Computed values

When the decomposition of surface-bound CHC(O)CF2O to surface-bound CHC(O)CFO and fluorine adatom on Cu(111) is calculated with rev-vdW-DF2, the C-F distance in the transition state (breaking bond) is 1.66 Å, the magnitude of the transition state's imaginary frequency (rigid slab) is 106 cm-1, the net Bader charge on the adsorbate in the transition state is -1.54 e and the zero-point correction to the forward barrier is -0.03 eV.